DFT results

r2SCAN+D3(BJ)-ATM run on orthorhombic LaSe2 [Immm, #71], +2.25% biaxial strain in the (010) plane (remark: without LO-TO splitting) finished: highest optical phonon frequency at Γ = 286 cm-1
r2SCAN meta-GGA run on Au2SnSTe2 [P3m1] (remark: without LO-TO splitting) finished: highest optical phonon frequency at Γ = 175 cm-1
GGA-PBEsol run on α′-InAg3, +2.25% shear strain between [001] and [110] (remark: without LO-TO splitting) finished: highest optical phonon frequency at Γ = 159 cm-1
HSE06 hybrid DFT run on orthorhombic TlCsSiCl5Br [Imm2, #44], on the lattice of CsTlGeCl5Br (remark: without LO-TO splitting) finished: highest optical phonon frequency at Γ = 418 cm-1
GGA-PBEsol run on tetragonal PdPtMg2 [P4/mmm, #123] (remark: without LO-TO splitting) finished: highest optical phonon frequency at Γ = 320 cm-1
PET-MAD-S 1.6 (machine-learned potential) run on trigonal TiNb2TaN4 [P3m1, #156] (remark: without LO-TO splitting) finished: highest optical phonon frequency at Γ = 713 cm-1
r2SCAN meta-GGA run on LaN [F-43m] (remark: without LO-TO splitting) finished: highest optical phonon frequency at Γ = 331 cm-1
GGA-PBEsol run on hexagonal AlPtZr [P-62m, #189] (remark: without LO-TO splitting) finished: highest optical phonon frequency at Γ = 328 cm-1
MACE-MPA-0 (machine-learned potential) run on Nb5Fe [Cmmm], on the lattice of V5Fe (remark: without LO-TO splitting) finished: highest optical phonon frequency at Γ = 383 cm-1
PET-OMat-S (machine-learned potential) run on Cs3RbN6Br2 [P4] (remark: without LO-TO splitting) finished: highest optical phonon frequency at Γ = 2130 cm-1
EAM (force field) run on MoSi2-type AlAu2, +3% biaxial strain in the (110) plane, other dimensions held (remark: without LO-TO splitting) finished: highest optical phonon frequency at Γ = 199 cm-1
GGA-PBEsol run on tetragonal InAuI4 [I-4, #82] (remark: without LO-TO splitting) finished: highest optical phonon frequency at Γ = 173 cm-1
r2SCAN meta-GGA run on CoPtCu [Imm2] (remark: without LO-TO splitting) finished: highest optical phonon frequency at Γ = 228 cm-1
PET-OMAD-S (machine-learned potential) run on orthorhombic SnCd4Te5 [Immm, #71] (remark: without LO-TO splitting) finished: highest optical phonon frequency at Γ = 123 cm-1
rVV10 run on rhombohedral SnLiAs [R-3m, #166] (remark: without LO-TO splitting) finished: highest optical phonon frequency at Γ = 315 cm-1
GGA-PBEsol run on Be2Mg2SeTe3 [R3m] (remark: without LO-TO splitting) finished: highest optical phonon frequency at Γ = 516 cm-1